DFT results

(001)-oriented Cu₂ZnO₄ surface in I4₁/amd by r2SCAN+U+rVV10 -> ionisation energy 6.61 eV
(100)-oriented K₄TeO₅ surface in P4₂/mnm by r²SCAN -> ionisation energy 3.68 eV
(110)-oriented clinopyroxene NaScGe₂O₆ surface by r²SCAN -> ionisation energy 7.42 eV
(105)-oriented Ba₂Fe₂OS₂F₂ surface in I4/mmm by r²SCAN -> ionisation energy 3.26 eV
(100)-oriented Cu₂SiS₃ surface in Cmc2₁ by r2SCAN+rVV10 -> ionisation energy 5.29 eV
(112̄0)-oriented ordered Cd₀.₈Zn₀.₂Se surface in R3m by r²SCAN -> ionisation energy 5.95 eV
(100)-oriented Au₃F₈ surface in P2₁/c by r2SCAN+D4 -> ionisation energy 8.21 eV
(100)-oriented K₂Cu₂SnTe₄ surface in Fmm2 by r2SCAN+rVV10 -> ionisation energy 3.05 eV
La2WO6 in Pmn21, (010) surface by r²SCAN -> ionisation energy 6.49 eV
alpha-Hf2O(PO4)2 in C2/m, (10-1) surface by r2SCAN+rVV10 -> ionisation energy 7.22 eV
(001)-oriented TiSi₂O₆ surface in C2 by r²SCAN -> ionisation energy 8.40 eV
Na2SnSe3 in P21/c, (100) surface by r2SCAN+rVV10 -> ionisation energy 4.90 eV
(022̄1)-oriented K₂Cd₃SiP₄ surface in P3̄m1 by r²SCAN -> ionisation energy 3.73 eV
CsAsTeO6 in P312, (0001) surface by r²SCAN -> ionisation energy 5.06 eV
(131)-oriented Ca₅P₈ surface in C2/m by r²SCAN -> ionisation energy 4.37 eV
(001)-oriented Cs₂AgTaSe₄ surface in Fddd by r²SCAN -> ionisation energy 4.60 eV
(0001)-oriented ilmenite-type MnGeO₃ surface by r²SCAN -> ionisation energy 4.09 eV
(130)-oriented BaTm₂O₄ surface in Cmcm by r²SCAN (remark: 4f levels left out) -> ionisation energy 4.14 eV
(010)-oriented wurtz-stannite Ag₂HgGeS₄ surface in Pmn2₁ by r²SCAN -> ionisation energy 5.62 eV
CuCr2O4 in I41/amd, (110) surface by r2SCAN+rVV10 -> ionisation energy 4.96 eV
(010)-oriented NaGe₃P₃ surface in Pmc2₁ by r²SCAN -> ionisation energy 4.75 eV
(110)-oriented AgZn₂InO₄ surface in I4̄2m by r²SCAN -> ionisation energy 6.18 eV
AuSiP in R3m, (11-20) surface by r2SCAN+rVV10 -> ionisation energy 5.69 eV
(100)-oriented In₂TeSe₄ surface in I4/m by r²SCAN -> ionisation energy 6.12 eV